DFT results

According to harmonic transition-state theory on optB88-vdW//rev-vdW-DF2, the surface step CHC* → CH* + C* over Al/Cu-terminated θ-CuAl2(101) (remark: the same calculation in rev-vdW-DF2 missed its lab check on barriers; the surface itself rearranges; the saddle has no imaginary mode on a rigid slab) has a log10 of the reverse rate constant in s⁻¹ at 300 °C, per site at unit coverages of 6.1.
At the harmonic transition-state theory on RPBE//rev-vdW-DF2 level, the reaction HCOOH* → HCO* + OH* on Ru(0001) precovered with 2.5 acac per nm² (1.59 nm² cell, acac: acetylacetonate) (remark: an adsorbed state may be short-lived) shows a log10 of the reverse rate constant in s⁻¹ at 300 °C, per site at unit coverages of 5.2.